At the r²SCAN level, YRhAs (P2$_{1}$/m) shows a ⟨V$_{Bader}$⟩(Y) of 14.6 Å³, a ⟨V$_{Bader}$⟩(Rh) of 19.9 Å³ and a ⟨V$_{Bader}$⟩(As) of 20.8 Å³.